DFT results

compound	case	method	remark	log10 of the equilibrium fractional coverage by the intact molecule, ignoring reactions (250 °C)
a-SiO2 (4.1 OH nm⁻²) with adsorbed Mo(CO)5 formed from Mo(CO)6 by release of CO	H2 adsorbed, 1.45 nm² cell, gas at 10 Pa	transition-state theory on ωB97M-V//r2SCAN+rVV10	not checked against measurements; one patch of a glass that a learned potential made; the slab has a lower form	-6.5